Ca2Ru2O7 (Ima2) was studied in r2SCAN meta-GGA, where its formation energy from the elements equals -1.98 eV/atom. GdB2C (P42/mbc) was studied in r2SCAN meta-GGA, where its theoretical density equals 7.16 g/cm3, its decomposition energy ΔEd (compound minus competing phases) equals 13 meV/atom, its cohesive energy per atom equals 6.54 eV/atom and its DOS at the Fermi level equals 0.13 per eV per atom. Sr2SnWO6 (P-3) was studied in r2SCAN meta-GGA, where its calculated band-gap energy equals 2.42 eV. the Mn5Co2Al(100) surface (P4/mmm) was studied in r2SCAN meta-GGA, where its specific surface energy equals 2.08 J/m2. Within r2SCAN meta-GGA, K3Na(SeS)(CO3) (P3m1) is found to have a formation energy from the elements of -1.53 eV/atom. Within r2SCAN+rVV10, Hf2PS2 (P63/mmc) is found to have a theoretical density of 7.26 g/cm3, a cohesive energy per atom of 6.23 eV/atom and a DOS at the Fermi level of 0.359 per eV per atom. ordered K0.5Na0.5OsO3 (Fm-3m) was studied in a learned potential, on a structure that the potential relaxed and DFT didn't, where its MLIP-relaxed volume (no DFT relaxation) equals 11.40 A^3/atom, its energy of formation ΔEf from a machine-learned interatomic potential at the geometry optimized with that potential rather than DFT equals -1.303 eV/atom and its machine-learned force field energy above the hull of competing phases (MLFF-optimised geometry, not optimised by DFT) equals 68 meV/atom. Nb2Se5 (R-3m) was studied in r2SCAN+rVV10, where its volume per atom equals 22.1 A^3/atom. sinhalite (MgAlBO4) was studied in r2SCAN meta-GGA, where its shear modulus of elasticity equals 122 GPa and its tensile modulus equals 299 GPa. Within r2SCAN+DMFT at 600 K with a fixed double counting, paramagnetic, Hf2Mn4Ga3C3 (Cmcm) (double counting: fixed, bands: r2scan, kelvin: 600) is found to have a DMFT gap in the paramagnetic phase of 0.0 eV, a largest screened local moment along one axis from paramagnetic DMFT of 0.56 Bohr magnetons and a largest instantaneous local magnetic moment along one axis from DMFT of 2.03 Bohr magnetons. Within r2SCAN+rVV10, the (130) surface of CsAsTe (I-4) is found to have a specific surface energy of 0.15 J/m2. Within r2SCAN+rVV10, CuCr2S3Br (R-3m) is found to have a formation energy from the elements of -0.89 eV/atom. Within r2SCAN+rVV10, CuAl2SbO6 (C2/m) is found to have a formation energy from the elements of -2.16 eV/atom. L21 Pd2TiIn was studied in r2SCAN meta-GGA, where its shear modulus of elasticity equals 30 GPa and its tensile modulus equals 84.7 GPa. Within r2SCAN+rVV10, Bi2RuO7 (P1) is found to have a net magnetization of 0.00 μB per atom. Within the RPA on formation and cohesion (on r2SCAN's orbitals), CaPtAl2 (Cmcm) is found to have a RPA formation energy of -0.86 eV/atom and an E_coh (RPA) of 4.26 eV/atom.